Computed values

harmonic transition-state theory on r²SCAN+rVV10//rev-vdW-DF2 predicts that the reaction of adsorbed N,N'-dimethylacetamidinate with adsorbed NH3 to give adsorbed N,N'-dimethylacetamidine and adsorbed NH2 on Ru(10-15) (HMe-amd: N,N'-dimethylacetamidine, Me-amd: N,N'-dimethylacetamidinate) (remark: the same calculation in rev-vdW-DF2 missed its lab check on barriers) has a log10 of the forward rate constant in site⁻¹ s⁻¹ at 200 °C and unit coverages of 2.9, a log10 of the forward rate constant in site⁻¹ s⁻¹ at 300 °C and unit coverages of 4.4, a log10 of the forward rate constant in site⁻¹ s⁻¹ at 400 °C and unit coverages of 5.4 and a log10 of the reverse rate constant in s⁻¹ at 300 °C, per site at unit coverages of 5.4.